r²SCAN on HSE06 geometries run on 2H-AlN, Mg_Al–Mg_Al complex, charge +1, spin 3/2, about C1 symmetry, nucleus: N with 2 Al at 1.87 to 1.88 Å and 2 Mg at 2.05 to 2.09 Å, with the most spin (remark: in a test radical the isotropic part was over 25% off the all-electron value) finished: ¹⁴N Fermi contact hyperfine constant = 10.3 MHz, ¹⁴N dipolar HFCC A_dip (A∥ = A_iso + 2A_dip) = 9.20 MHz